Compound & Space group & Theory & Result \\
\hline
NdRuSi₂(001) surface & P2₁/m, No. 11 & DFT (r2SCAN) & vacuum work function 4.42 eV \\
K2CuSiO4 & Pca21 & DFT (r2SCAN) & V/N 14.1 A^3/atom \\